Simulation summary

crystal	system	method	remark	¹¹⁵In NMR quadrupolar coupling parameter C_Q [MHz]	quadrupolar asymmetry parameter ηQ
InGaZnO4 in the amorphous state	In atom (bonded to 5 O; 1.82 Å from the defect) at an O vacancy (charge 0; the missing O was bonded to 3 In; nearest metals In at 1.7 Å, In at 1.8 Å, In at 2.1 Å, Zn at 3.1 Å and In at 3.2 Å)	DFT (r2SCAN)	such values missed their lab check, which had only other elements; a learned potential made the glass	-136	0.78